First-principles data

compound & symmetry & system & functional & long-wavelength index of refraction from dynamical mean-field theory \\
\hline
WVO$_{4}$ & I4$_{1}$md & double counting: following, bands: r2scan, kelvin: 600, wavelength: 633 & r2SCAN+DMFT at 600 K with no U on the anions, paramagnetic, at long wavelengths & 2.89 \\